| compound | symmetry | case | functional | remark | result |
|---|---|---|---|---|---|
| EtSH adsorbed on amorphous Ta2O5 with 4.7 OH per nm² | - | coverage 0.79 per nm², intact | r2SCAN+rVV10 | one small patch, and a learned potential made the glass; the surface is metastable, as it has a lower form | total Bader charge summed over the adsorbate atoms, net of nuclear charge 0.10 e; VL shift upon adsorption -0.28 eV |
| cubic BAs | F-43m | interstitial Ar, in the growth that favours it most, with chemical potentials relative to the elements of 0 eV for Ar | r2SCAN with HSE06 band edges | a lower state may be missing; not checked against measurements | defect formation energy at the valence band maximum (q = +2) 10.72 eV; defect formation energy at the valence band maximum (q = +1) 10.58 eV |